Computed values

r²SCAN predicts that Y2RhIrGa4 [Amm2] has an EFG Vzz (Ir) of 11.1 ×10²¹ V/m², an asymmetry parameter of the electric field gradient at Ir of 1, a magnitude of CQ(Ir) of 219 MHz and a frequency of the uppermost Ir NQR line of 126 MHz. r²SCAN+rVV10 with HSE06 band edges predicts that a film of ZnAl2O4(100) on MgS(100) (remark: this method missed its lab check) has a conduction band step from the substrate to the film of 0.16 eV. r²SCAN predicts that PdPt2Au8 [C2/m] has an EFG Vzz (Pt) of 2.31 ×10²¹ V/m² and an asymmetry parameter of the electric field gradient at Pt of 0.85. r²SCAN+rVV10 and r²SCAN predicts that Mg2TeSe [I-42d] has a polaronic hole mass of 1.7 mₑ. r²SCAN predicts that the 197Au Mössbauer spectrum of TiCuAu [I4mm] has a QS(Au) of -1.11 mm/s, an EFG Vzz (Au) of -10.4 ×10²¹ V/m² and an asymmetry parameter of the electric field gradient at Au of 0.00. r²SCAN+rVV10 with HSE06 band edges gives a film of Pb2ZrTiO6(110) [perovskite (100)] on MgO(100) (remark: this method missed its lab check) a conduction band step from the substrate to the film of -2.80 eV. r²SCAN gives Ca2PtCu2 [Immm] an EFG Vzz (Pt) of -25.1 ×10²¹ V/m² and an asymmetry parameter of the electric field gradient at Pt of 0.29. r²SCAN with spin–orbit coupling gives Fe2Sb3As [Pm] a μ_orb of As (spins ∥ [0.41 0 1]) of -0.001 μ_B and a μ_orb of As (spins ∥ [1 0 −0.29]) of 0.003 μ_B. r²SCAN predicts that Sc4Ti3O12 [P1] has a Sc a-axis RMS displacement at 298 K of 0.070 Å, a Sc rms displacement from equilibrium along b, ⟨u_b²⟩^(1/2), at 298 K of 0.067 Å, a 298 K rms displacement ⟨u_c²⟩^(1/2) of scandium atoms of 0.068 Å, a Ti a-axis RMS displacement at 298 K of 0.066 Å, a Ti rms displacement from equilibrium along b, ⟨u_b²⟩^(1/2), at 298 K of 0.073 Å and a 298 K rms displacement ⟨u_c²⟩^(1/2) of titanium atoms of 0.066 Å. r²SCAN with spin–orbit coupling gives Fe8Si [I4/mmm] an orbital contribution to the Si magnetic moment with spins oriented along the c axis of -0.003 μ_B and an orbital contribution to the Si magnetic moment with spins oriented along the a axis of -0.002 μ_B. r²SCAN gives VAgAu4 [Pmmm] an asymmetry parameter of the electric field gradient at V of 0.89. r²SCAN predicts that BaRh2Sn [R-3m] has a ΔE_hull of 18 meV per atom. r²SCAN predicts that WNiPt2 [Pmmm] has an EFG Vzz (Pt) of 5.24 ×10²¹ V/m² and an asymmetry parameter of the electric field gradient at Pt of 0.82. r²SCAN+U predicts that NiP2O7 [P21] has an O a-axis RMS displacement at 298 K of 0.089 Å, an O rms displacement from equilibrium along b, ⟨u_b²⟩^(1/2), at 298 K of 0.083 Å and a 298 K rms displacement ⟨u_c²⟩^(1/2) of oxygen atoms of 0.094 Å. r²SCAN with spin–orbit coupling predicts that Mn2Co4GaSi [R-3m] has a magnetic anisotropy constant K of 0.016 MJ/m³, a magneto-crystalline anisotropy energy E_MCA of 0.0015 meV per magnetic atom, a μ₀H_a of 0.034 T, a magnetic hardness parameter κ of 0.12 and a theoretical (BH)_max of 31 kJ/m³. r²SCAN with HSE06 band edges predicts that an antimony substitutional on tungsten (Sb(W)) in WO3 [P-421m] (at the allowed chemical potentials that minimize its formation energy) (remark: The perfect crystal gains by a distortion that a defect or a carrier set off in another calculation, so it is probably unstable at 0 K, and these numbers are for the undistorted form) has an E_form at the VBM (q = 0) of 2.10 eV and an E_form at the VBM (q = -1) of 2.80 eV. HSE gives a fluorine substitutional on selenium (F(Se)) in Sr2Sb2O2Se3 [C2/m] (4i site at (0.37, 0, 0.3)) (remark: By its imaginary polar vibration the perfect crystal would distort at 0 K, and these numbers are for the undistorted form) a transition level (+/-) above Ev of 0.59 eV and a transition level (+/-) below Ec of 0.58 eV. r²SCAN with HSE06 band edges gives lead on the uranium site (Pb(U)) in PbUO4 [Pbcm] (at the allowed chemical potentials that minimize its formation energy) a ΔHf (EF = E_VBM + Eg/2) of 1.24 eV. r²SCAN gives YAgAuSi2 [I-4m2] an EFG Vzz (Au) of -10.8 ×10²¹ V/m² and an asymmetry parameter of the electric field gradient at Au of 0.00. r²SCAN+rVV10 predicts that TiN(001) on Mo-ended Mo3Si(110) (A15 structure) has a wetting angle of 47 °. r²SCAN with HSE06 band edges predicts that Si on Hf's site in Na2HfSi2O7 [P-1] (in the growth that favours it most) (remark: further charges may be stable) has a ΔHf (EF = E_VBM + Eg/2) of 1.79 eV. r²SCAN with spin–orbit coupling gives MgZrCr [P4/nmm] a magnetic anisotropy constant K of -0.10 MJ/m³ and a magneto-crystalline anisotropy energy E_MCA of -0.037 meV per magnetic atom. r²SCAN predicts that Sc2AuGa [P4/mmm] has a magnitude of CQ(Au) of 20.9 MHz and a frequency of the uppermost Au NQR line of 10.5 MHz. r²SCAN predicts that Hf5Fe4Pt [P4/mmm] has an EFG Vzz (Pt) of -12.2 ×10²¹ V/m² and an asymmetry parameter of the electric field gradient at Pt of 0.10.